| Crystal | Case | Functional | Remark | Average initial-state O 1s BE shift vs. the same atoms in the defect-free cell [eV] |
|---|---|---|---|---|
| amorphous indium gallium oxide with an atomic In:Ga ratio of 1:2 | 14 O atoms (those within 4 Å of the defect) at an O vacancy (charge +2; the missing O was bonded to 1 In and 2 Ga; nearest metals Ga at 2.1 Å, In at 2.1 Å, Ga at 2.2 Å, Ga at 2.6 Å and Ga at 3.4 Å) | r2SCAN | not checked against measurements; a learned potential made the glass; without the cell's charged background, about 0.2 eV higher per unit of positive charge | 0.25 |